formula; space group; theory; formation enthalpy [eV/atom]
Ga3AlNAs3; No. 38; PET-MAD-S 1.6 (machine-learned potential); -0.29
La3LuAu4O4; No. 107; r2SCAN meta-GGA; -2.39
LaPdIn2Si; Imm2; PET-OMat-S (machine-learned potential); -0.54
Hf3Rh6ZnGa2; Immm; DFT (PBEsol); -0.87